First-principles data

* monoclinic HfO2 in P21/c, Nb on Hf's site next to interstitial N, charge 0, on the O site with 3 Hf at 2.04 to 2.14 Å, atom: N with 1 O at 1.47 Å, 1 Nb at 2.02 Å and 2 Hf at 2.17 to 2.24 Å, part of the defect: HSE06 ΔSCF on r2SCAN geometries (remark: such values missed their lab check) N 1s XPS chemical shift vs. N on the O site (q = -1) 2.85 eV
* amorphous HfO2 and amorphous SiO2 between TiN(001) electrodes with 1.7 more O per nm², N atom (bonded to 1 H at 1.02 Å and 5 Ti at 2.13 to 2.29 Å; bonded to the added H; in the electrode's outer plane against the amorphous HfO2) at interstitial H (1.0 Å outside the electrode's outer plane against the amorphous HfO2) in a stack: PBEsol ΔSCF on r2SCAN geometries (remark: atoms' shifts narrowly missed their lab check; one small model of the interface; the stack has a lower, rebuilt form) ΔEB(N 1s) relative to the same atom in the defect-free system 0.68 eV, initial-state part of the defect-induced N 1s BE shift (same atom, with vs. without the defect) 0.16 eV, final-state component of the N 1s CLS vs. the same atom in the defect-free cell 0.52 eV
* Si(100)-(2×1), with one OH and one H on each dimer, and every OH on the same side of the row, N atom (in a molecule with no bond to the surface; bonded to C and N; accepting an H bond from O) of intact adsorbed 1,2,4-triazole, coverage 0.85 per nm²: HSE06 ΔSCF on r2SCAN+rVV10 geometries (remark: not checked against measurements; the surface is metastable, as it has a lower form) core-level N 1s binding-energy shift (relative to N bonded to C and N in gaseous triazole) -1.18 eV
* pristine (101) facet of anatase TiO2, N atom (bonded to N, and to Ti of the surface) of intact adsorbed N2O, coverage 0.86 per nm²: HSE06 ΔSCF on r2SCAN+rVV10 geometries (remark: not checked against measurements; less sure, as electrons probably drifted into a level that the hole pulls down) N 1s core-level shift (CLS) from N bonded to N in the free N2O molecule -0.99 eV